Compound, Symmetry, Case, Functional, Result
ordered Hf₀.₅Ti₀.₅Si(010) slab, Pmc2₁, 15.4 Å film, LDA, calculated electronic band gap 0.00 eV
ordered Hf₀.₅Ti₀.₅O₂(100) slab, P4̄2₁m, 4.7 Å film, LDA, conduction band minimum below the vacuum level 4.47 eV